Al₃Pd₂NiSc₃ (P6̄2m, hexagonal) was studied in r²SCAN, where its calculated density equals 5.32 g cm⁻³, its energy above the lowest-energy combination of other phases equals -5 meV per atom, its cohesive energy (E_coh) equals 4.78 eV per atom and its DOS(EF) equals 0.69 per eV per atom.